DFT results

We ran TASK on an N dangling bond (backed by three Ga) with added Cl near the interface of Si3N4 on the polar faces of Al0.25Ga0.75N (1.0 Å into the Al0.25Ga0.75N from interface 2, the N face, (000-1), of Al0.25Ga0.75N against Si3N4) (remark: one site in one model; shallow levels aren't counted; a lower structure may be missing; the passivant also bonds to other atoms; the passivant doesn't stay bonded at the defect; the defect moves or rebonds away from this site) and found that its stable charge with the Fermi level at the VBM of Al0.25Ga0.75N is 2 e and its stable charge with the Fermi level at the CBM of Al0.25Ga0.75N is -2 e.